Calculated properties

zinc-blende GaP (F-43m), Au on Ga's site
functional: DD-RSH-CAM
remark: this charge state isn't settled
shortest Au–P bond length, q = +1: 2.37 angstrom
Au dopant offset from the lattice site at q = +1: 0.11 angstrom